[r2SCAN] Cu₂CoGaSe₄ [Fmm2], ferromagnetic alignment: density of states within about 0.4 eV of the Fermi level = 0.385 states/eV per atom, spin polarisation near the Fermi level = 32.76 %, largest spin moment on one atom = 2.138 μB
[PBEsol] YTaN₂ [P3m1], P3m1 ordering, 38% unlike pairs: density of states within about 0.4 eV of the Fermi level = 0.192 states/eV per atom, energy relative to the P63/mmc order = 110.7 meV/atom
[r2SCAN] CrRhPd6 [P4/mmm], -2% biaxial strain in the (110) plane (remark: doubtful): density of states within about 0.4 eV of the Fermi level = 1.324 states/eV per atom, largest spin moment on one atom = 3.385 μB, energy relative to the unstrained cell = 6.816 meV/atom, mean in-plane stress, positive in tension = -3.862 GPa
[LDA] Y₁₀CdAg [I4/mmm]: density of states within about 0.4 eV of the Fermi level = 1.491 states/eV per atom
[HSE06] ordered YCo₂Si₀.₅Ge₀.₅ [Amm2], magnetic moments reversed on every other (100) plane: density of states within about 0.4 eV of the Fermi level = 0.401 states/eV per atom, largest spin moment on one atom = 1.596 μB
[HSE06+D3(BJ)] ordered SnS₀.₂₅Se₁.₅Te₀.₂₅ [P3m1], uniaxially strained by +4.5% along [112̄0], zero transverse strain: density of states within about 0.4 eV of the Fermi level = 0.088 states/eV per atom
[rMS-RPBEl] ScBi₃Ru₂O₉ [C2/m]: density of states within about 0.4 eV of the Fermi level = 0.313 states/eV per atom, spin polarisation near the Fermi level = -57.18 %, largest spin moment on one atom = 0.848 μB
[MS-PBEl] Ti₂Nb₂WRu₃ [P4mm], P4mm ordering, 33% unlike pairs: density of states within about 0.4 eV of the Fermi level = 0.557 states/eV per atom
[LDA] TaRu₃O₈ [C2/m], under an applied pressure of 5 GPa: density of states within about 0.4 eV of the Fermi level = 0.652 states/eV per atom
[TM] C₄N₅Se₃ [P1̄], under an applied pressure of 4.5 GPa: density of states within about 0.4 eV of the Fermi level = 0.155 states/eV per atom
[r2SCAN] EuGaPb [P6₃/mmc] (remark: doubtful): density of states within about 0.4 eV of the Fermi level = 1.342 states/eV per atom
[r2SCAN+rVV10] Re₃Pt₁₂Ni [P4/mmm]: density of states within about 0.4 eV of the Fermi level = 0.975 states/eV per atom, spin polarisation near the Fermi level = -1.65 %, largest spin moment on one atom = 1.879 μB
[PBEsol] Ir₃RuO₈ [Immm], uniaxial strain ε = +3% along [100]: density of states within about 0.4 eV of the Fermi level = 0.470 states/eV per atom, energy relative to the unstrained cell = 14.89 meV/atom, uniaxial stress, positive in tension = 15.48 GPa
[r2SCAN] Cu₅AuAg₂In₆Sn₂ [Fmm2], +2.4% isotropic strain within the (010) plane: density of states within about 0.4 eV of the Fermi level = 0.300 states/eV per atom, mean in-plane stress, positive in tension = 2.114 GPa
[OFR2] Zr3NbMg2C2 [P3m1], P3m1 order with 17% unlike pairs: density of states within about 0.4 eV of the Fermi level = 0.728 states/eV per atom
[r2SCAN] Ni3S4 [Fd-3m], at 8 GPa: density of states within about 0.4 eV of the Fermi level = 0.558 states/eV per atom
[r2SCAN+rVV10] WTiMo₂Te₈ [Imm2]: density of states within about 0.4 eV of the Fermi level = 0.393 states/eV per atom
[HISS] Sn2Si4C5Ge [Pmm2], at 5 GPa: density of states within about 0.4 eV of the Fermi level = 0.024 states/eV per atom
[r2SCAN] AuSnBi [Fddd]: density of states within about 0.4 eV of the Fermi level = 0.388 states/eV per atom
[OFR2] TaV₂Nb₂Si₁₀ [I4/mmm], under an applied pressure of 7.5 GPa: density of states within about 0.4 eV of the Fermi level = 0.359 states/eV per atom
[LDA] TiMoIrO₉ [P4mm]: density of states within about 0.4 eV of the Fermi level = 0.491 states/eV per atom, spin polarisation near the Fermi level = 5.56 %, largest spin moment on one atom = 0.376 μB
[r2SCAN+D3(BJ)] C₄N₅S₃ [P1̄], under an applied pressure of 4.5 GPa: density of states within about 0.4 eV of the Fermi level = 0.143 states/eV per atom
[PBEsol] V₅Ni [P6₃/mmc]: density of states within about 0.4 eV of the Fermi level = 1.188 states/eV per atom
[PBEsol+SOC] DyPtSb [I4̄m2]: density of states within about 0.4 eV of the Fermi level = 1.825 states/eV per atom, largest spin moment on one atom = 4.630 μB, largest orbital moment on one atom, in size = 2.575 μB
[LDA] HgInGa₄Se₈ [P4̄2m], +1% isotropic strain within the (001) plane: density of states within about 0.4 eV of the Fermi level = 0.254 states/eV per atom
[PBEsol] Sc₃Ti₅N₈ [R3̄m], uniaxial strain ε = -2% along [11̄00]: density of states within about 0.4 eV of the Fermi level = 0.338 states/eV per atom, energy relative to the unstrained cell = 5.863 meV/atom, uniaxial stress, positive in tension = -9.262 GPa
[r2SCAN] TaCrFe4 [P-3m1], on the lattice of TaMoFe4: density of states within about 0.4 eV of the Fermi level = 0.901 states/eV per atom, spin polarisation near the Fermi level = 24.29 %, largest spin moment on one atom = 2.535 μB
[PBEsol] Cu6Fe2GeS8 [P-4m2] (remark: not the ground state): density of states within about 0.4 eV of the Fermi level = 0.457 states/eV per atom, spin polarisation near the Fermi level = 17.72 %, largest spin moment on one atom = 2.055 μB
[PBEsol] PtFe₆Ni₇ [P4/mmm], under an applied pressure of 1.5 GPa (remark: doubtful: the average over energy may be far from the value at the Fermi level itself, and can even change the other way): density of states within about 0.4 eV of the Fermi level = 0.928 states/eV per atom
[MS-B86bl] In₃Al₃P₅Sb [P3m1]: density of states within about 0.4 eV of the Fermi level = 0.074 states/eV per atom
[PBEsol] CoCu₁₅ [P6̄m2]: density of states within about 0.4 eV of the Fermi level = 0.552 states/eV per atom, spin polarisation near the Fermi level = -27.85 %, largest spin moment on one atom = 0.905 μB
[HSE06] Co₂Ag₂CuIr [C2/m]: density of states within about 0.4 eV of the Fermi level = 0.298 states/eV per atom, spin polarisation near the Fermi level = -21.74 %, largest spin moment on one atom = 2.308 μB